r²SCAN+rVV10 gives β-PbO a shear modulus of 15 GPa and a Young's modulus of 38 GPa.
r²SCAN+U gives tetragonal LiMnO2 (space group I41/a) a shear modulus of 67 GPa and a Young's modulus of 168 GPa.
r²SCAN+rVV10 gives trigonal ZnCr2ZrSe6 (space group P-3m1) (remark: the magnetic order is undecided) a largest atomic moment of 2.97 μB, a magnetisation of 0.33 T and a lead of parallel spins over the best other order of 0.0 meV per magnetic atom.
DFT (r2SCAN) gives KAl2SbO6 (space group Cm) a volume of 11.7 Å³ per atom.
DFT (r2SCAN) predicts that ZrVZn (space group Pmma) has a formation energy of -0.18 eV per atom.
DFT (r2SCAN) predicts that monoclinic Na2BeB2O5 (space group P21) has a bulk modulus of 105 GPa.
DFT (r2SCAN) gives monoclinic SrBeSi5 (space group P21/c) a volume of 18.8 Å³ per atom.
r²SCAN+rVV10 gives triclinic Y6TiF22 (space group P-1) a density of 4.43 g/cm³, an energy above competing phases of 45 meV/atom and a cohesive energy of 6.09 eV/atom.
r²SCAN+rVV10 predicts that NbMoMn4AlSn (space group P4/mmm) has a largest atomic moment of 3.42 μB, a magnetisation of 1.03 T, a size of the spin polarisation at Fermi level of 25 % and a lead of parallel spins over the best other order of 44 meV per magnetic atom.
r²SCAN+U gives orthorhombic Co3MnO4 (space group Pmn21) a density of 5.04 g/cm³.
DFT (r2SCAN) predicts that rhombohedral ZrNb2MnFe4(02-21) surface (space group R3m) has a surface energy of 2.38 J/m².
DFT (r2SCAN) gives trigonal MgSc3GeN5 (space group P3m1) a calculated least direct gap of 0.43 eV.
r²SCAN+U gives NiCr3O6 (space group I41/amd) a formation energy of -1.98 eV per atom.
r²SCAN+rVV10 gives Mn2FeBr6 (space group Pnnm) a volume of 25.1 Å³ per atom.
r²SCAN+U+rVV10 gives orthorhombic LaVF7 (space group P212121) a formation energy of -3.66 eV per atom.
r²SCAN+rVV10 gives monoclinic Y2CoSe2F4 (space group Cm) a largest atomic moment of 2.26 μB, a magnetisation of 0.00 T, a size of the spin polarisation at Fermi level of 0.00 % and a lead of parallel spins over the best other order of -116.5 meV per magnetic atom.
hybrid DFT (HSE06) gives monoclinic Ca2SbN3 (space group C2/m) a calculated band gap of 2.32 eV.
DFT (r2SCAN) predicts that SrZrNSF (space group Amm2) has a formation energy of -2.71 eV per atom.
r²SCAN+rVV10 predicts that trigonal Bi2Ge2S5 (space group P-3m1) has a density of 5.75 g/cm³, an energy above competing phases of 85 meV/atom and a cohesive energy of 3.48 eV/atom.
DFT (r2SCAN) predicts that rhombohedral Cr7Ge (space group R-3m) has a density of 6.95 g/cm³, an energy above competing phases of 20 meV/atom, a cohesive energy of 3.52 eV/atom and a states at Fermi level of 0.33 per eV per atom.
DFT (r2SCAN) predicts that orthorhombic BaLaSbO5 (space group Pna21) has a formation energy of -2.71 eV per atom.
the RPA on a second structure type (on r²SCAN's orbitals) predicts that chalcopyrite AgInS2 (space group I-42d) (type: NaFeO2) has a relative energy of the α-NaFeO2-type form by the RPA of 22 meV per atom and an absolute RPA energy difference from the α-NaFeO2-type form of 22 meV per atom.
DFT (r2SCAN) gives cubic ScBe4Al (space group F-43m) a magnetic moment of 0.00 μB per atom.
PET-MAD, harmonic, on a structure that the potential relaxed and DFT didn't predicts that trigonal Ti2Ru2Si (space group P-3m1) has a lowest optical phonon at Γ (negative if imaginary) by a learned potential of 24 cm⁻¹, a highest phonon at Γ without the LO shift by a learned potential of 410 cm⁻¹, a lowest phonon among the waves that double the cell (negative if imaginary) by a learned potential of 11 cm⁻¹, a most imaginary phonon (negative, or 0 if there is none) by a learned potential of 0 cm⁻¹, a top of the phonon spectrum by a learned potential of 439 cm⁻¹ and a mean phonon frequency by a learned potential of 231 cm⁻¹.